compound	space group	functional	remark	result
zirconium nickel germanide (ZrNiGe)	#189	LDA	-	average DOS within approximately ±0.2 eV of the Fermi level 0.551 states/eV per atom
Cd-Sc-Ag compound CdSc2Ag	#123	LDA	-	average DOS within approximately ±0.2 eV of the Fermi level 1.046 states/eV per atom; mean magnitude of the group velocity on the Fermi surface 2.648 10⁵ m/s
ordered Mg0.5Cd0.5	#123	AM05	-	average DOS within approximately ±0.2 eV of the Fermi level 0.337 states/eV per atom; ħω_p (directional average) 8.838 eV; basal-plane Drude plasma energy ħω_p 8.557 eV; unscreened plasma frequency along c 9.375 eV; ρ × λ (directional average) 8.853 10⁻¹⁶ Ω m²; ρ0λ within the basal plane 9.400 10⁻¹⁶ Ω m²
Mg-Pd-Ga compound MgPd2Ga	#123	TM	doubtful: it relaxed to a cell whose proportions differ from the given one's by over 8%	average DOS within approximately ±0.2 eV of the Fermi level 0.378 states/eV per atom; mean magnitude of the group velocity on the Fermi surface 7.332 10⁵ m/s
Zr-Ag-Zn compound Zr3AgZn2	#99	r2SCAN+D3(BJ)-ATM+SOC	-	average DOS within approximately ±0.2 eV of the Fermi level 0.565 states/eV per atom
ordered CdSnS0.5SeTe0.5	#25	LDA	-	average DOS within approximately ±0.2 eV of the Fermi level 0.216 states/eV per atom
ordered Zr0.25Ti0.75C	#47	HSEsol	-	average DOS within approximately ±0.2 eV of the Fermi level 0.089 states/eV per atom
Ir-Ni-Cu-Al compound IrNiCuAl3	#99	vdW-DF2	-	average DOS within approximately ±0.2 eV of the Fermi level 0.295 states/eV per atom; polycrystalline shear modulus in the Voigt-Reuss-Hill approximation 59.56 GPa; E_VRH 156.2 GPa; elastic constant C11 189.7 GPa; elastic constant C12 116.6 GPa; elastic constant C13 113.1 GPa